Within r2SCAN+SOC, orthorhombic ZnRu6V5(010) surface in Cmmm, #65 (film 6.3 angstroms in thickness) is found to have a work function of 5.0 eV.

Within r2SCAN meta-GGA, a (100) film of Ni5Ge (about 11 Å thick, with Pt for the outermost Ni) is found to have a calculated band gap of 0.0 eV.

hexagonal Ga3Y10As3 in P-62m, #189 was studied in r2SCAN-L, where its density of states within about 0.4 eV of the Fermi level equals 0.671 states/eV per atom.

Within HISS, tetragonal ZnLa2Mg(110) surface in P4/mmm, #123 (film 8.0 angstroms in thickness) is found to have a work function of 3.1 eV.

monoclinic Co2Fe(001) surface in C2/m, #12 (film 4.0 angstroms in thickness) was studied in PBEsol+DMFT, where its largest lasting moment of a d shell in the paramagnet equals 2.571 μB and its largest instantaneous moment of a d shell equals 2.783 μB.

Ti4Ni2P3 in Amm2 was studied in MACE-MPA-0 (machine-learned potential), where its bulk modulus equals 170 GPa.

Within DFT-LDA, a 2D sheet of monoclinic Mo3NbS4Se4 in Cm, #8 (2 ML) is found to have a work function of 5.8 eV.

A neutral lanthanum vacancy in orthorhombic In2Ni4LaCa in Pmm2, #25 (32-atom host supercell, chemical potentials taken from the elemental phases) was studied in GGA-PBEsol, where its formation energy equals 3.2 eV.

S substituting for Br in Sr3AsClBr2 in P4/mmm (1 in 8) was studied in MS0 (remark: doubtful: it includes the strain energy of another functional's geometry), where its substitution energy equals 1.5 eV.

The (001) surface of NaOsO3 in Pnma (10.6 Å film) was studied in vdW-DF, where its work function equals 4.6 eV.

A (100) film of Hf2Co2In (about 7 Å thick (on the ordered crystal's own axes)) was studied in PBEsol+DMFT, where its largest lasting moment of a d shell in the paramagnet equals 0.221 μB, its largest instantaneous moment of a d shell equals 1.436 μB and its mass enhancement of the quasiparticles equals 1.197.

Within PBEsol+DMFT, rhombohedral NiCoRu2(11-20) surface in R-3m, #166 (film 3.9 angstroms in thickness) is found to have a largest lasting moment of a d shell in the paramagnet of 1.000 μB, a largest instantaneous moment of a d shell of 1.725 μB and a mass enhancement of the quasiparticles of 2.047.

The (010) facet of orthorhombic zinc telluride (ZnTe) in Pmmn, #59 (film 13.2 angstroms in thickness) was studied in BEEF-vdW, where its ionization potential equals 5.3 eV. Experiment gives ZnTe (F-43m) an ionisation energy of 5.79 eV.

tetragonal AgNiTi(110) surface in I4mm, #107 (film 6.7 angstroms in thickness) was studied in DFT-LDA (remark: doubtful: it includes the strain energy of another functional's geometry), where its surface energy equals 2.1 J/m2.

orthorhombic Ba3Ge4(100) surface in Immm, #71 (film 10.6 angstroms in thickness) was studied in PBEsol+D3(BJ), where its work function equals 2.6 eV.

monoclinic PdCsBr3(110) surface in C2/c, #15 (film 6.3 angstroms in thickness) was studied in GGA-PBEsol, where its electron affinity equals 3.9 eV.